Computed values

Calculations on AlIn<sub>2</sub>As<sub>3</sub> (I-4m2) with HSE06 yield a κ<sub>L</sub> along a at 300 K (HSE06, BTE) of 22.62 W/(m K), a lattice thermal conductivity along the b axis at 300 K from the Boltzmann transport equation with HSE06 of 22.62 W/(m K), a lattice thermal conductivity along the c axis at 300 K (BTE, HSE06) of 14.67 W/(m K), a phonon MFP at 50% of cumulative κ<sub>L</sub> at 300 K from the HSE06 Boltzmann transport equation of 348.2 nm, an isotropic average of κ<sub>l</sub> at 300 K in the absence of isotopic disorder (HSE06 Boltzmann transport calculation) of 20.00 W/(m K) and a relative contribution of four-phonon processes to the scattering of heat-carrying modes at 300 K, from the Boltzmann transport equation with HSE06 of 12.5 %. With HSE06, we obtain for Mg<sub>3</sub>BaGeN<sub>4</sub> (Cm) a κ<sub>L</sub> along a at 300 K (HSE06, BTE) of 5.84 W/(m K), a lattice thermal conductivity along the b axis at 300 K from the Boltzmann transport equation with HSE06 of 10.28 W/(m K), a lattice thermal conductivity along the c axis at 300 K (BTE, HSE06) of 5.50 W/(m K), a phonon MFP at 50% of cumulative κ<sub>L</sub> at 300 K from the HSE06 Boltzmann transport equation of 48.7 nm, an isotropic average of κ<sub>l</sub> at 300 K in the absence of isotopic disorder (HSE06 Boltzmann transport calculation) of 7.13 W/(m K) and a relative contribution of four-phonon processes to the scattering of heat-carrying modes at 300 K, from the Boltzmann transport equation with HSE06 of 5.2 %. Calculations on YLaO<sub>3</sub> (Ibca) with HSE06 yield a κ<sub>L</sub> along a at 300 K (HSE06, BTE) of 5.35 W/(m K), a lattice thermal conductivity along the b axis at 300 K from the Boltzmann transport equation with HSE06 of 5.46 W/(m K), a lattice thermal conductivity along the c axis at 300 K (BTE, HSE06) of 6.04 W/(m K), a phonon MFP at 50% of cumulative κ<sub>L</sub> at 300 K from the HSE06 Boltzmann transport equation of 78.4 nm, an isotropic average of κ<sub>l</sub> at 300 K in the absence of isotopic disorder (HSE06 Boltzmann transport calculation) of 5.62 W/(m K) and a relative contribution of four-phonon processes to the scattering of heat-carrying modes at 300 K, from the Boltzmann transport equation with HSE06 of 2.9 %. Calculations on Ta<sub>4</sub>Ba<sub>3</sub>O<sub>12</sub> (Im-3m) with HSE06 (remark: without scattering by electrons; metallic, and in good metals electrons carry most of the heat; the lattice part leaves out scattering by electrons, so may be too high) yield a κ<sub>L</sub> along a at 300 K (HSE06, BTE) of 11.91 W/(m K), a lattice thermal conductivity along the b axis at 300 K from the Boltzmann transport equation with HSE06 of 11.91 W/(m K), a lattice thermal conductivity along the c axis at 300 K (BTE, HSE06) of 11.91 W/(m K), an isotropic average of κ<sub>l</sub> at 300 K in the absence of isotopic disorder (HSE06 Boltzmann transport calculation) of 11.96 W/(m K) and a BTE-calculated κ<sub>latt</sub> in the direction of easiest heat flow at 300 K (DFT-HSE06) of 11.91 W/(m K). Calculations on 3R-ScAgO<sub>2</sub> with HSE06 yield a κ<sub>L</sub> along a at 300 K (HSE06, BTE) of 21.70 W/(m K), a lattice thermal conductivity along the b axis at 300 K from the Boltzmann transport equation with HSE06 of 21.70 W/(m K), a lattice thermal conductivity along the c axis at 300 K (BTE, HSE06) of 31.96 W/(m K), a phonon MFP at 50% of cumulative κ<sub>L</sub> at 300 K from the HSE06 Boltzmann transport equation of 58.3 nm, an isotropic average of κ<sub>l</sub> at 300 K in the absence of isotopic disorder (HSE06 Boltzmann transport calculation) of 25.29 W/(m K) and a relative contribution of four-phonon processes to the scattering of heat-carrying modes at 300 K, from the Boltzmann transport equation with HSE06 of 15.2 %. With HSE06, we obtain for CoCuAg<sub>2</sub>O<sub>4</sub> (P2/m) (remark: without scattering by spins, k-mesh untested) a κ<sub>L</sub> along a at 300 K (HSE06, BTE) of 37.55 W/(m K), a lattice thermal conductivity along the b axis at 300 K from the Boltzmann transport equation with HSE06 of 45.29 W/(m K), a lattice thermal conductivity along the c axis at 300 K (BTE, HSE06) of 39.37 W/(m K), an isotropic average of κ<sub>l</sub> at 300 K in the absence of isotopic disorder (HSE06 Boltzmann transport calculation) of 41.91 W/(m K) and a BTE-calculated κ<sub>latt</sub> in the direction of easiest heat flow at 300 K (DFT-HSE06) of 45.29 W/(m K). Calculations on VAlO<sub>3</sub> (R-3) with HSE06 (remark: without scattering by spins) yield a κ<sub>L</sub> along a at 300 K (HSE06, BTE) of 20.76 W/(m K), a lattice thermal conductivity along the b axis at 300 K from the Boltzmann transport equation with HSE06 of 20.88 W/(m K), a lattice thermal conductivity along the c axis at 300 K (BTE, HSE06) of 22.48 W/(m K), an isotropic average of κ<sub>l</sub> at 300 K in the absence of isotopic disorder (HSE06 Boltzmann transport calculation) of 21.61 W/(m K) and a BTE-calculated κ<sub>latt</sub> in the direction of easiest heat flow at 300 K (DFT-HSE06) of 22.93 W/(m K). Calculations on SnGe<sub>2</sub>Si (I-42d) with HSE06 yield a κ<sub>L</sub> along a at 300 K (HSE06, BTE) of 31.35 W/(m K), a lattice thermal conductivity along the b axis at 300 K from the Boltzmann transport equation with HSE06 of 31.35 W/(m K), a lattice thermal conductivity along the c axis at 300 K (BTE, HSE06) of 27.12 W/(m K), a phonon MFP at 50% of cumulative κ<sub>L</sub> at 300 K from the HSE06 Boltzmann transport equation of 438.9 nm, an isotropic average of κ<sub>l</sub> at 300 K in the absence of isotopic disorder (HSE06 Boltzmann transport calculation) of 34.28 W/(m K) and a relative contribution of four-phonon processes to the scattering of heat-carrying modes at 300 K, from the Boltzmann transport equation with HSE06 of 8.5 %. Calculations on CaMoN3 (C2/m) with HSE06 yield a κ<sub>L</sub> along a at 300 K (HSE06, BTE) of 4.87 W/(m K), a lattice thermal conductivity along the b axis at 300 K from the Boltzmann transport equation with HSE06 of 9.60 W/(m K), a lattice thermal conductivity along the c axis at 300 K (BTE, HSE06) of 6.87 W/(m K), a phonon MFP at 50% of cumulative κ<sub>L</sub> at 300 K from the HSE06 Boltzmann transport equation of 26.9 nm, an isotropic average of κ<sub>l</sub> at 300 K in the absence of isotopic disorder (HSE06 Boltzmann transport calculation) of 7.15 W/(m K) and a relative contribution of four-phonon processes to the scattering of heat-carrying modes at 300 K, from the Boltzmann transport equation with HSE06 of 8.0 %. Calculations on Ga<sub>5</sub>As<sub>3</sub>Se<sub>3</sub> (Pmm2) with HSE06 yield a κ<sub>L</sub> along a at 300 K (HSE06, BTE) of 14.39 W/(m K), a lattice thermal conductivity along the b axis at 300 K from the Boltzmann transport equation with HSE06 of 6.03 W/(m K), a lattice thermal conductivity along the c axis at 300 K (BTE, HSE06) of 8.91 W/(m K), a phonon MFP at 50% of cumulative κ<sub>L</sub> at 300 K from the HSE06 Boltzmann transport equation of 107.5 nm, an isotropic average of κ<sub>l</sub> at 300 K in the absence of isotopic disorder (HSE06 Boltzmann transport calculation) of 10.07 W/(m K) and a relative contribution of four-phonon processes to the scattering of heat-carrying modes at 300 K, from the Boltzmann transport equation with HSE06 of 16.0 %. With HSE06, we obtain for zincospiroffite (Zn<sub>2</sub>Te<sub>3</sub>O<sub>8</sub>) a κ<sub>L</sub> along a at 300 K (HSE06, BTE) of 1.63 W/(m K), a lattice thermal conductivity along the b axis at 300 K from the Boltzmann transport equation with HSE06 of 1.34 W/(m K), a lattice thermal conductivity along the c axis at 300 K (BTE, HSE06) of 1.69 W/(m K), a phonon MFP at 50% of cumulative κ<sub>L</sub> at 300 K from the HSE06 Boltzmann transport equation of 8.7 nm, an isotropic average of κ<sub>l</sub> at 300 K in the absence of isotopic disorder (HSE06 Boltzmann transport calculation) of 1.51 W/(m K) and a relative contribution of four-phonon processes to the scattering of heat-carrying modes at 300 K, from the Boltzmann transport equation with HSE06 of 16.9 %. Calculations on MgLu<sub>2</sub>Te<sub>4</sub> (Fd-3m) with HSE06 yield a κ<sub>L</sub> along a at 300 K (HSE06, BTE) of 3.55 W/(m K), a lattice thermal conductivity along the b axis at 300 K from the Boltzmann transport equation with HSE06 of 3.55 W/(m K), a lattice thermal conductivity along the c axis at 300 K (BTE, HSE06) of 3.55 W/(m K), a phonon MFP at 50% of cumulative κ<sub>L</sub> at 300 K from the HSE06 Boltzmann transport equation of 154.6 nm, an isotropic average of κ<sub>l</sub> at 300 K in the absence of isotopic disorder (HSE06 Boltzmann transport calculation) of 3.57 W/(m K) and a relative contribution of four-phonon processes to the scattering of heat-carrying modes at 300 K, from the Boltzmann transport equation with HSE06 of 12.5 %. With HSE06, we obtain for fergusonite NbGdO<sub>4</sub> (remark: without scattering by spins) a κ<sub>L</sub> along a at 300 K (HSE06, BTE) of 4.43 W/(m K), a lattice thermal conductivity along the b axis at 300 K from the Boltzmann transport equation with HSE06 of 3.49 W/(m K), a lattice thermal conductivity along the c axis at 300 K (BTE, HSE06) of 4.62 W/(m K), an isotropic average of κ<sub>l</sub> at 300 K in the absence of isotopic disorder (HSE06 Boltzmann transport calculation) of 4.26 W/(m K) and a BTE-calculated κ<sub>latt</sub> in the direction of easiest heat flow at 300 K (DFT-HSE06) of 4.81 W/(m K). With HSE06, we obtain for MgAlO<sub>4</sub>B (Pnma) a κ<sub>L</sub> along a at 300 K (HSE06, BTE) of 8.27 W/(m K), a lattice thermal conductivity along the b axis at 300 K from the Boltzmann transport equation with HSE06 of 14.48 W/(m K), a lattice thermal conductivity along the c axis at 300 K (BTE, HSE06) of 9.37 W/(m K), a phonon MFP at 50% of cumulative κ<sub>L</sub> at 300 K from the HSE06 Boltzmann transport equation of 24.7 nm, an isotropic average of κ<sub>l</sub> at 300 K in the absence of isotopic disorder (HSE06 Boltzmann transport calculation) of 10.88 W/(m K) and a relative contribution of four-phonon processes to the scattering of heat-carrying modes at 300 K, from the Boltzmann transport equation with HSE06 of 6.2 %. With HSE06, we obtain for Ti<sub>2</sub>YO<sub>5</sub> (Pmn2<sub>1</sub>) (remark: without scattering by spins, k-mesh untested) a κ<sub>L</sub> along a at 300 K (HSE06, BTE) of 6.42 W/(m K), a lattice thermal conductivity along the b axis at 300 K from the Boltzmann transport equation with HSE06 of 4.33 W/(m K), a lattice thermal conductivity along the c axis at 300 K (BTE, HSE06) of 3.97 W/(m K), an isotropic average of κ<sub>l</sub> at 300 K in the absence of isotopic disorder (HSE06 Boltzmann transport calculation) of 4.92 W/(m K) and a BTE-calculated κ<sub>latt</sub> in the direction of easiest heat flow at 300 K (DFT-HSE06) of 6.42 W/(m K). With HSE06, we obtain for Zn<sub>7</sub>MgO<sub>8</sub> (P3m1) a κ<sub>L</sub> along a at 300 K (HSE06, BTE) of 33.08 W/(m K), a lattice thermal conductivity along the b axis at 300 K from the Boltzmann transport equation with HSE06 of 33.08 W/(m K), a lattice thermal conductivity along the c axis at 300 K (BTE, HSE06) of 37.05 W/(m K), a phonon MFP at 50% of cumulative κ<sub>L</sub> at 300 K from the HSE06 Boltzmann transport equation of 205.0 nm, an isotropic average of κ<sub>l</sub> at 300 K in the absence of isotopic disorder (HSE06 Boltzmann transport calculation) of 37.09 W/(m K) and a relative contribution of four-phonon processes to the scattering of heat-carrying modes at 300 K, from the Boltzmann transport equation with HSE06 of 9.0 %.